First-principles data

Calculations on Ga4Te3 [Pnnm, no. 58] with r2SCAN+rVV10 yield a distance between nearest gallium atoms of 2.46 Å and a dNN(Ga–Te) of 2.67 Å. Calculations on SrMgSn [P-62m, no. 189] with r²SCAN yield a dNN(Mg–Sn) of 3.03 Å and a dNN(Sr–Sn) of 3.38 Å.